{"compound": "tetragonal AuCsCl3", "space_group": "P4/mbm", "method": "r²SCAN", "Drude plasma frequency anisotropy ratio at the r2SCAN level (largest over second largest of the three axes)": 8.1}